DFT results

Formula, Symmetry, Case, Method, Remark, DOS within ~0.4 eV of E_F [states/eV per atom]
UFe2P2, P4/nmm, "Mn substituting for Fe (4-fold site), 12.5% Mn", PBEsol, "doubtful: the average over energy may be far from the value at the Fermi level itself, and can even change the other way", 1.292